gas-phase dissociative electron attachment e⁻ + HfCl2(OMe) → HfCl2 + OCH3⁻
functional: B2GP-PLYP-D3(BJ)//ωB97X-D3(BJ)
remark: not checked against measurements; spin-contaminated
thermochemical threshold energy at 0 K: 3.87 eV